Calculations on orthorhombic Cs2MgZnAg2S4 [C222, No. 21] with MACE-MPA-0+D3(BJ) (machine-learned potential) yield a bulk modulus of 23 GPa.
With DFT-PBEsol, we obtain for orthorhombic La2Co3NiSi4 (lanthanum cobalt nickel silicide) [C222, No. 21] a D(E) averaged from about 0.4 eV below to about 0.4 eV above E_F of 0.805 states/eV per atom, a spin polarization P close to the Fermi level of 0.81 % and a highest spin magnetic moment among all atomic sites of 0.586 Bohr magnetons.
Calculations on the point defect Hg_Zn[0] (site 1 of 2) in monoclinic MgHg2Zn2Te5 (magnesium mercury zinc telluride) [Cm, No. 8] (30-atom cell, from the pure elements) with DFT-PBEsol yield a defect formation enthalpy ΔH_f of 0.4 eV.
With DFT (r2SCAN), we obtain for monoclinic Ba2SiTe4 [P21/m, No. 11] a lattice parameter a of 7.605 Å, a lattice parameter b of 7.677 Å and a unit-cell edge length c of 9.672 Å.
Calculations on the (110) face of tetragonal intermetallic Ta4NbW [P4/mmm, No. 123] (6.9 Å film) with hybrid DFT (HSE06) (remark: doubtful: it includes the strain energy of another functional's geometry) yield a specific surface energy of 2.7 J m⁻².
Calculations on the (11-20) face of trigonal SrSn2Te3 (strontium tin telluride) [P-3m1, No. 164] (11.3 Å film) with DFT (LDA) yield an IP of 4.3 eV.
With DFT-PBEsol, we obtain for a neutral Cs vacancy in Cs2PdH2 [Pnnm] (30-atom cell, from the pure elements) a defect formation enthalpy ΔH_f of 2.5 eV.
Calculations on a sheet of WSnS2Se2 [Cm] (1 layer) with hybrid DFT (HSE06) yield a D(E) averaged from about 0.2 eV below to about 0.2 eV above E_F of 0.233 states/eV per atom.